When CoRu5 [R32] is calculated with r2SCAN meta-GGA, the density of states N(E) averaged over approximately EF ± 0.4 eV is 0.940 states/eV per atom.
When neutral H in an interstitial position (H_{i}) in Ru6ScP4 [P-6m2] (periodic cell with 33 atoms) is calculated with DFT (PBEsol), the density of states N(E) averaged over approximately EF ± 0.4 eV is 0.423 states/eV per atom.
We ran r2SCAN+D3(BJ) on Ge substituting for C (Ge_{C}) (4-fold site) in Al2Zr2Si2C5 [R-3m] (site fraction 1/15) and found that its density of states N(E) averaged over approximately EF ± 0.4 eV is 0.170 states/eV per atom.
When Ga substituting for Ge (Ga_{Ge}) (4-fold site) in IrBaGe3 [I4mm] (site fraction 1/15) is calculated with HSE06 hybrid DFT, the density of states N(E) averaged over approximately EF ± 0.4 eV is 0.363 states/eV per atom.
We ran BEEF-vdW on a neutral Ga-on-Fe antisite in CrFe2GaC [P4/mmm] (30-atom cell) and found that its density of states N(E) averaged over approximately EF ± 0.4 eV is 0.844 states/eV per atom, its spin polarisation near the Fermi level is -31.57 %, its total spin magnetic moment of the cell is 25.27 μB and its largest atomic spin magnetic moment is 1.805 μB.
When Al4Pd3Ca2Ge [P-4m2] is calculated with r2SCAN+rVV10+SOC, the density of states N(E) averaged over approximately EF ± 0.4 eV is 0.431 states/eV per atom.
When Ru substituting for Ir in TiIrPdCu [F-43m] (1 in 8) is calculated with HSEsol, the density of states N(E) averaged over approximately EF ± 0.4 eV is 0.196 states/eV per atom.
When a neutral C vacancy (site 5 of 5) in NbSi4C5 [P3m1] (70-atom cell) is calculated with GFN1-xTB (tight binding), the density of states N(E) averaged over approximately EF ± 0.4 eV is 0.357 states/eV per atom.
When a neutral La vacancy in La3Y5S8 [R-3m] (32-atom cell) is calculated with r2SCAN meta-GGA, the density of states N(E) averaged over approximately EF ± 0.4 eV is 0.420 states/eV per atom.
We ran HSE06 hybrid DFT on FeRu2Ti3 [P4/mmm] (remark: doubtful: the average over energy may be far from the value at the Fermi level itself, and can even change the other way) and found that its density of states N(E) averaged over approximately EF ± 0.4 eV is 0.155 states/eV per atom.
We ran r2SCAN+SOC on CaTiNbIr2 [I-4m2] and found that its density of states N(E) averaged over approximately EF ± 0.4 eV is 0.584 states/eV per atom.
We ran DFT (PBEsol) on Sn2Au5Pd3Sr4Ge6 [Fmm2] and found that its density of states N(E) averaged over approximately EF ± 0.4 eV is 0.458 states/eV per atom and its energy relative to the composition-weighted average of Sr2Pd4SnGe3 and Sr2Au4SnGe3 in their P-4m2 forms is 2.639 meV per atom.
We ran optB88-vdW on SnAu5 [R32] and found that its density of states N(E) averaged over approximately EF ± 0.4 eV is 0.268 states/eV per atom.
When Ga substituting for In in AuInSn [F-43m] (1 in 8) is calculated with r2SCAN+D3(BJ) (remark: doubtful), the density of states N(E) averaged over approximately EF ± 0.4 eV is 0.282 states/eV per atom.
We ran DFT (PBEsol) on Rh substituting for Ir (Rh_{Ir}) (site 2 of 3) in Ir5V3 [Amm2] (site fraction 1/20) and found that its density of states N(E) averaged over approximately EF ± 0.4 eV is 0.850 states/eV per atom.
When AuUSb2 [P4/nmm] is calculated with PBEsol+D3(BJ)-ATM, the density of states N(E) averaged over approximately EF ± 0.4 eV is 1.653 states/eV per atom and the largest atomic spin magnetic moment is 2.131 μB.
When Ge substituting for Si (Ge_{Si}) (next to 1 Si, 5 Ti and 3 Zr) in Ti3Zr2Si4 [P21/c] (site fraction 1/16) is calculated with vdW-DF-C09, the density of states N(E) averaged over approximately EF ± 0.4 eV is 0.624 states/eV per atom.
We ran HSE06 hybrid DFT on ScLa3Mg4 [P4/mmm] and found that its density of states N(E) averaged over approximately EF ± 0.4 eV is 0.868 states/eV per atom.
When Al7AgLa2 [P-4m2] is calculated with HSE06 hybrid DFT, the density of states N(E) averaged over approximately EF ± 0.4 eV is 0.293 states/eV per atom.
We ran DFT (PBEsol) on Ga3NbZr4 [I4/mcm] and found that its density of states N(E) averaged over approximately EF ± 0.4 eV is 0.960 states/eV per atom, its G_VRH is 55.75 GPa, its Young's modulus (Voigt–Reuss–Hill average) is 146.2 GPa, its C11 is 226.5 GPa, its C12 is 92.84 GPa and its C13 is 79.86 GPa.
We ran WC on In substituting for Al (In_{Al}) in γ′-AlNi3 (25% In-doped) and found that its density of states N(E) averaged over approximately EF ± 0.4 eV is 1.009 states/eV per atom, its spin polarisation near the Fermi level is -28.48 %, its total spin magnetic moment of the cell is 2.833 μB and its largest atomic spin magnetic moment is 0.245 μB.
When a neutral Se-on-Te antisite in Sn2Se3Te [Pm] (24-atom cell) is calculated with rVV10 (remark: doubtful: it relaxed to a cell whose proportions differ from the given one's by over 8%), the density of states N(E) averaged over approximately EF ± 0.4 eV is 0.368 states/eV per atom.
When Cd substituting for Ta (Cd_{Ta}) in C15 V2Ta (site fraction 1/8) is calculated with DFT (PBEsol), the density of states N(E) averaged over approximately EF ± 0.4 eV is 1.019 states/eV per atom.
We ran HSEsol on ScY3La3Se8 [R-3m] and found that its density of states N(E) averaged over approximately EF ± 0.4 eV is 0.405 states/eV per atom.
When a neutral Se monovacancy (V_{Se}) (next to 6 In) in GaIn5Te4Se2 [P3m1] (periodic cell with 36 atoms) is calculated with HISS, the density of states N(E) averaged over approximately EF ± 0.4 eV is 0.252 states/eV per atom.
We ran HSE06 hybrid DFT on Al substituting for Mg (Al_{Mg}) in Cu2MgCa2 [P-3m1] (site fraction 1/6) and found that its density of states N(E) averaged over approximately EF ± 0.4 eV is 0.564 states/eV per atom.
We ran r2SCAN+D4 on a neutral N monovacancy (V_{N}) (next to 4 Ga) in Ga3BN2P2 [P3m1] (periodic cell with 32 atoms) and found that its density of states N(E) averaged over approximately EF ± 0.4 eV is 0.101 states/eV per atom.
We ran r2SCAN meta-GGA on In6Zr5Y [Immm] and found that its density of states N(E) averaged over approximately EF ± 0.4 eV is 0.661 states/eV per atom.
When Sr substituting for Y (Sr_{Y}) in Ni4MnY [F-43m] (site fraction 1/4) is calculated with r2SCAN+rVV10, the density of states N(E) averaged over approximately EF ± 0.4 eV is 0.722 states/eV per atom, the spin polarisation near the Fermi level is -54.08 %, the total spin magnetic moment of the cell is 23.41 μB and the largest atomic spin magnetic moment is 4.227 μB.
When InRh4TiMg2 [P4/mmm] is calculated with r2SCAN meta-GGA, the density of states N(E) averaged over approximately EF ± 0.4 eV is 0.265 states/eV per atom.
When In substituting for Ag (In_{Ag}) in Ag2LaMg [P63/mmc] (site fraction 1/16) is calculated with DFT (PBEsol), the density of states N(E) averaged over approximately EF ± 0.4 eV is 0.689 states/eV per atom.
When C40 TiSi2 [P6222] is calculated with vdW-DF-cx, the density of states N(E) averaged over approximately EF ± 0.4 eV is 0.419 states/eV per atom.